LAK on r2SCAN geometries run on reduced-density amorphous InGaZnO4 (ρ = 5.24 g cm⁻³), In atom (neighbours O at 2.06, 2.13, 2.13, 2.17 and 2.21 Å; nearest metal Zn at 2.91 Å; 6.48 Å from the defect) at an O vacancy holding one H (charge 0; as H on metal; the missing O was bonded to 1 In, 1 Ga and 1 Zn; nearest metals Zn at 1.9 Å, In at 2.3 Å, Ga at 3.2 Å, In at 3.7 Å and In at 3.8 Å) (remark: a learned potential made the glass; it may ionize in a larger cell; this form is never the stable one in HSE06) finished: local s spin magnetization inside the PAW sphere = 0.013 electrons, p component of the local spin magnetization in the PAW sphere = 0.001 electrons, d-projected spin population within the atomic PAW sphere = 0.000 electrons
DFT-r2SCAN run on amorphous In-Ga oxide (In:Ga = 1:5), Ga atom (neighbours O at 1.85, 1.85, 1.89 and 2.19 Å; H at 1.69 Å; nearest metal Ga at 2.96 Å; 1.69 Å from the defect) at an O vacancy holding one H (charge 0; as H on metal; the missing O was bonded to 3 Ga; nearest metals Ga at 1.9 Å, Ga at 1.9 Å, Ga at 2.0 Å, Ga at 3.1 Å and Ga at 3.6 Å) (remark: a learned potential made the glass; this form is never the stable one in HSE06) finished: local s spin magnetization inside the PAW sphere = 0.008 electrons, p component of the local spin magnetization in the PAW sphere = 0.010 electrons, d-projected spin population within the atomic PAW sphere = 0.003 electrons
DFT-r2SCAN run on amorphous In-Ga-Zn-O (In:Ga:Zn = 1:4:1), Zn atom (neighbours O at 1.89, 1.95, 2.07, 2.21 and 2.43 Å; H at 2.04 Å; nearest metal Ga at 2.81 Å; 2.04 Å from the defect) at interstitial H (charge 0; as H on metal; nearest metals Zn at 2.0 Å, Ga at 2.1 Å, Ga at 2.6 Å, Ga at 2.9 Å and Ga at 3.2 Å) (remark: a learned potential made the glass; this form is never the stable one in HSE06) finished: local s spin magnetization inside the PAW sphere = -0.007 electrons, p component of the local spin magnetization in the PAW sphere = 0.003 electrons, d-projected spin population within the atomic PAW sphere = 0.038 electrons
DFT-r2SCAN run on amorphous In-Ga-Zn-O (In:Ga:Zn = 2:1:3), Zn atom (neighbours O at 1.92, 1.95, 1.96 and 2.03 Å; nearest metal Zn at 2.87 Å; 4.13 Å from the defect) at an O vacancy (charge +1; the missing O was bonded to 1 In and 2 Zn; nearest metals Zn at 1.5 Å, In at 2.0 Å, Zn at 2.6 Å, Zn at 3.3 Å and Zn at 3.4 Å) (remark: a learned potential made the glass; it may ionize in a larger cell; this form is never the stable one in HSE06) finished: local s spin magnetization inside the PAW sphere = 0.006 electrons, p component of the local spin magnetization in the PAW sphere = 0.006 electrons, d-projected spin population within the atomic PAW sphere = 0.005 electrons
HSE06 on r2SCAN geometries run on amorphous InZnO_x (In/Zn = 1/3), Zn atom (neighbours O at 1.88, 1.95 and 2.03 Å; nearest metal Zn at 2.69 Å; 1.72 Å from the defect) with the most spin in its sphere at an O vacancy (charge +1; the missing O was bonded to 4 Zn; nearest metals Zn at 1.7 Å, Zn at 2.0 Å, Zn at 2.4 Å, Zn at 2.5 Å and Zn at 3.4 Å) (remark: a learned potential made the glass; this form is never the stable one in HSE06) finished: local s spin magnetization inside the PAW sphere = 0.055 electrons, p component of the local spin magnetization in the PAW sphere = 0.061 electrons, d-projected spin population within the atomic PAW sphere = 0.003 electrons
DFT-r2SCAN run on amorphous In-Ga-Zn-O (In:Ga:Zn = 1:3:2), Zn atom (neighbours O at 1.89, 1.90 and 1.94 Å; nearest metal Zn at 2.94 Å; 1.88 Å from the defect) at an O vacancy (charge +1; the missing O was bonded to 1 In, 1 Ga and 2 Zn; nearest metals Ga at 1.6 Å, Zn at 1.9 Å, Zn at 2.3 Å, In at 2.7 Å and Ga at 3.5 Å) (remark: a learned potential made the glass; this form is never the stable one in HSE06) finished: local s spin magnetization inside the PAW sphere = 0.005 electrons, p component of the local spin magnetization in the PAW sphere = 0.019 electrons, d-projected spin population within the atomic PAW sphere = 0.020 electrons